Computed values

Calculations on S$_{O}$ (next to 2 Cu) in CuBa$_2$O$_3$ (Immm, #71) (substituted fraction x = 1/15) with PBEsol yield a substitution energy of 2.26 eV.

Calculations on Pb$_{Ge}$ in PtCaGeSi$_2$ (I4mm, #107) (substituted fraction x = 1/9) with PBEsol yield a substitution energy of 1.32 eV.

Calculations on S$_{O}$ (next to 1 Ti) in Ti$_2$ZrBa$_3$O$_9$ (Amm2, #38) (substituted fraction x = 1/18) with LDA (remark: doubtful: it includes the strain energy of another functional's geometry) yield a substitution energy of 3.95 eV.

Calculations on Pb$_{As}$ in Cu$_3$AsTe$_4$ (Pmn2$_1$, #31) (substituted fraction x = 1/4) with BEEF-vdW (remark: doubtful: it includes the strain energy of another functional's geometry) yield a substitution energy of -0.42 eV.

With MS-B86bl, we obtain for Sr$_{Ti}$ in D019 AlTi$_3$ (substituted fraction x = 1/18) (remark: doubtful: it includes the strain energy of another functional's geometry) a substitution energy of 3.72 eV.

With PBEsol, we obtain for Ag$_{Pd}$ in Ni$_3$PdPtFe$_3$ (P4mm, #99) (substituted fraction x = 1/4) a substitution energy of 1.05 eV.

With vdW-DF3-opt2, we obtain for Pd$_{Au}$ (next to 7 Au and 3 In) in In$_3$Au$_7$ (P$\bar{3}$c1, #165) (substituted fraction x = 1/42) (remark: doubtful: it includes the strain energy of another functional's geometry) a substitution energy of -0.54 eV.

Calculations on In$_{Ag}$ in chalcopyrite GaAgTe$_2$ (substituted fraction x = 1/8) with PBEsol yield a substitution energy of 1.09 eV.

With HSE06, we obtain for Pb$_{Mg}$ in Cu$_2$MgCa$_2$ (P$\bar{3}$m1, #164) (substituted fraction x = 1/6) a substitution energy of -0.18 eV.

Calculations on Sb$_{In}$ in InPd (Pm$\bar{3}$m, #221) (substituted fraction x = 1/16) with r²SCAN (remark: doubtful) yield a substitution energy of 0.91 eV.

With PBEsol, we obtain for P substituting for Se (site 2 of 2) in In4S3Se3 (C2) (1 in 9) a substitution energy of 1.87 eV.

Calculations on In$_{Al}$ in AlY$_3$N (Pm$\bar{3}$m, #221) (substituted fraction x = 1/8) with r²SCAN yield a substitution energy of -0.61 eV.